MoS₄Te₄W₃, Se(S) defect (site 2 of 2) in a sheet, 1 in 12 / HISS / ionization energy: 5.6 eV
Hf3Zr2TiAg6 (Cmm2) / PET-OMat-S (machine-learned potential) / formation energy: -0.1 eV/atom
Ba2Pt6SiAs (R-3m), (11-20) surface, 10.0 Å film / PBEsol / density of states within about 0.2 eV of the Fermi level: 0.401 states/eV per atom
AuCu₂Y₃ (P4/mmm) / WC / density of states within about 0.4 eV of the Fermi level: 0.695 states/eV per atom